DFT results

* orthorhombic TaRuSi (Pnma), neutral ruthenium on the tantalum site (Ru_Ta), 24-atom simulation cell, with respect to the elemental phases: DFT-HSE06 (remark: doubtful: it includes the strain energy of another functional's geometry) formation enthalpy 0.73 eV
* tetragonal Ti2TaSn (P4/mmm), (110) surface plane, thickness t = 9.6 Å: DFT-PBEsol surface energy per unit area 1.81 J m-2